DFT results

At the PBEsol on r²SCAN geometries level, the recoil ejection of Br from the surface of initially bare Si(100), with buckled dimers (p(2×2)), then modified (added Br: 6.8 per nm²) (kick along the outward normal to the Br atom, which has 1 Br-Si bond to the surface and is outermost, 1.18 nm² cell at 0 K) (remark: the same calculation in r2SCAN missed its lab check on differences between elements' cohesive energies) shows a ΔE for removal of neutral Br to infinity (all atoms frozen) of 3.74 eV.